crystal; space group; theory; valence band effective density of states Nv at 300 K [cm⁻³]; splitting between the top valence band and the next same-spin band [eV]; magnitude of the VBM offset between spin channels [eV]
PbU2S5; P2_1/c, #14; r2SCAN; 3.9e+20; 0.00; 1.00
K3Ce2ScS6; C2/m, #12; r²SCAN+rVV10; 1.3e+21; 0.00; 2.03
InWO4; Cmmm, #65; r²SCAN+U; 5.6e+19; 1.77; 1.45
C12H24MnN6O8; P-1, #2; r²SCAN+rVV10; 2.3e+20; 0.26; 1.43
barium hexafluoroiridate(IV) (BaIrF6); R-3m, #166; r2SCAN; 6.2e+20; 0.01; 0.26
Li2Mn3RhO8; C2/m, #12; r²SCAN+U; 5.9e+19; 0.94; 0.68
MnBO3; P-1; r²SCAN+U; 4.1e+19; 0.19; 1.59
Yb2Co(SO4)2(TeO3)2; P-1, #2; r²SCAN+U; 3.9e+20; 0.16; 0.10